First-principles data

Compound; Symmetry; Case; Method; Result
Al1 N1 Zr2; P63/mmc; -; PBE; "a-axis lattice constant 3.253 angstrom; length of lattice vector c 14.41 angstrom; D_calc 5.616 g/cc; avg. NN distance r_NN 2.451 angstrom; min. N–1NN distance 2.270 angstrom; longest N bond length in the first coordination shell 2.270 angstrom"
Hf1 S2 Se2 Ti1; -; two-dimensional structure; PBE; "a-axis lattice constant 3.601 angstrom; unit-cell edge length b 6.230 angstrom; avg. NN distance r_NN 2.509 angstrom; z_max − z_min of the atomic positions 3.028 angstrom; min. Hf–1NN distance 2.515 angstrom; longest Hf bond length in the first coordination shell 2.684 angstrom"
O4 Si1 Ti1; Cmmm; -; MS2; effective mass of electrons 0.87 m_e
Nb1 Se8 W3; Pm; -; PBEsol; density of electronic states g(E) within roughly 0.4 eV on either side of the Fermi level 0.358 states/eV per atom